Task: estimate the r²SCAN+rVV10 with HSE06 band edges result for tetragonal SnO2(100) covered by tetragonal BaTiO3(110).
Answer: valence band offset of BaTiO3 with respect to SnO2 0.580 eV and conduction band offset of BaTiO3 with respect to SnO2 1.01 eV